Computed values

Compound; Space group; Case; Functional; Remark; Result
rock-salt GaTe; Fm-3m; Zn substituting for Ga, 1 in 27; r2SCAN+SOC; doubtful; density of states within about 0.4 eV of the Fermi energy 0.432 states/eV per atom
Pd12In3Sb; #123; neutral Sb antisite on the In site (site 1 of 2), 32-atom simulation cell; r²SCAN; -; density of states within about 0.4 eV of the Fermi energy 0.521 states/eV per atom
GeSc2Te4; #160; -; r2SCAN+rVV10; -; density of states within about 0.4 eV of the Fermi energy 0.200 states/eV per atom
W2RuNi; #123; Cu at the Ru position, 1 out of 8; r2SCAN+SOC; -; density of states within about 0.4 eV of the Fermi energy 0.582 states/eV per atom
Ag2In9Pb; #1; middle pair; GGA-PBEsol; -; density of states within about 0.4 eV of the Fermi energy 0.426 states/eV per atom
La3Au3Zn8; #2; neutral Au self-interstitial, 28-atom simulation cell; HSE; -; density of states within about 0.4 eV of the Fermi energy 0.397 states/eV per atom
corundum-type titanium(III) oxide; -; -; optB88-vdW; -; density of states within about 0.4 eV of the Fermi energy 0.590 states/eV per atom
Pd3AuP8; #148; neutral Au antisite on the Pd site, 24-atom simulation cell; HSE; -; density of states within about 0.4 eV of the Fermi energy 0.343 states/eV per atom
ordered Y2Hf0.5Zr0.5As2.5P0.5; #8; -; revTPSS; -; density of states within about 0.4 eV of the Fermi energy 0.292 states/eV per atom
YBiSe; #129; -; r²SCAN; doubtful: the k-mesh, or the interpolation on it, may be too coarse; density of states within about 0.4 eV of the Fermi energy 0.094 states/eV per atom
Ca2LaYGa4SiGe3; Cm; -; GGA-PBEsol; -; "density of states within about 0.4 eV of the Fermi energy 0.359 states/eV per atom; ΔE_mix vs. C2/m Ca2LaYGa4Si4 and C2/m Ca2LaYGa4Ge4 1.830 meV per atom"
Ti2Co3Ni; #166; Sc at the Ti position, 1 out of 8; r²SCAN; doubtful: the cells may be in different spin or electronic states, so their differences needn't come from the stated change; density of states within about 0.4 eV of the Fermi energy 0.918 states/eV per atom
BaPd6Sb4; #187; Bi at the Sb position (9-fold site), 1 out of 12; OFR2; -; density of states within about 0.4 eV of the Fermi energy 0.500 states/eV per atom
CaAu6Ga2; #162; neutral Ca antisite on the Ga site, 27-atom simulation cell; r²SCAN; -; density of states within about 0.4 eV of the Fermi energy 0.332 states/eV per atom
Hf2CN; R3m; -; OFR2; -; density of states within about 0.4 eV of the Fermi energy 0.320 states/eV per atom
Ni10PbSiAs2; #139; -; HSE; -; density of states within about 0.4 eV of the Fermi energy 0.391 states/eV per atom
YAsTe; #129; neutral As monovacancy, 48-atom simulation cell; r2SCAN+SOC; -; density of states within about 0.4 eV of the Fermi energy 0.316 states/eV per atom
scandium monoxide; #194; N at the O position, 1 out of 18; r²SCAN; -; density of states within about 0.4 eV of the Fermi energy 0.307 states/eV per atom
niobium diselenide; #194; Pd at the Nb position (site 2 of 2), 1 out of 16; HSE06+D3(BJ); doubtful: the cells may differ in a second way, such as a distortion that only some of them made, so their differences needn't come from the stated change; density of states within about 0.4 eV of the Fermi energy 0.365 states/eV per atom
In4Al2N5As; #8; neutral In monovacancy (site 1 of 4), 36-atom simulation cell; HSE; -; density of states within about 0.4 eV of the Fermi energy 0.138 states/eV per atom
TiTaSn4; #140; -; HSE; -; density of states within about 0.4 eV of the Fermi energy 0.429 states/eV per atom
CaSc2Pd2; P4/mbm; -; r²SCAN; -; density of states within about 0.4 eV of the Fermi energy 0.786 states/eV per atom
TaMo; #99; neutral N interstitial defect, 24-atom simulation cell; HSE12s; -; density of states within about 0.4 eV of the Fermi energy 0.462 states/eV per atom
Ta4V3Rh; P4/mmm; -; HSE; -; density of states within about 0.4 eV of the Fermi energy 0.855 states/eV per atom
WSn3S4Se4; #160; neutral S monovacancy (next to 3 Sn), 48-atom simulation cell; MS-B86bl; -; density of states within about 0.4 eV of the Fermi energy 0.263 states/eV per atom
Na2AgPbCl6; R3; S substituting for Cl (site 2 of 2), 1 in 24; r2SCAN+SOC; -; density of states within about 0.4 eV of the Fermi energy 0.273 states/eV per atom
YTi2Co3; #123; -; r2SCAN-L; -; density of states within about 0.4 eV of the Fermi energy 0.820 states/eV per atom
AlB2-type magnesium diboride; -; Ni at the Mg position, 1 out of 8; r²SCAN; -; density of states within about 0.4 eV of the Fermi energy 0.218 states/eV per atom
TaMn4Cd; #216; -; HSE; -; "density of states within about 0.4 eV of the Fermi energy 0.394 states/eV per atom; spin polarization ratio near the Fermi energy -3.86 %; maximum local spin moment 3.574 Bohr magnetons"
Fr2KAgF6; #225; -; r2SCAN+D4; -; density of states within about 0.4 eV of the Fermi energy 0.555 states/eV per atom
TiAu4; #87; Al at the Au position, dopant: Al, 6.25%; BEEF-vdW; doubtful: the average over energy may be far from the value at the Fermi level itself, and can even change the other way; density of states within about 0.4 eV of the Fermi energy 0.781 states/eV per atom
PtPd3; I4/mmm; neutral C interstitial, 32-atom cell; r²SCAN; -; density of states within about 0.4 eV of the Fermi energy 1.436 states/eV per atom